Calculated properties

Crystal	Symmetry	System	Theory	Mean distance from the doped site to its 10 nearest neighbours [Å]
Cd₆SnSb	No. 123	lead atom occupying a cadmium lattice site (Pb_Cd) (next to 8 Cd and 2 Sb), with 16.7% lead	r²SCAN	3.276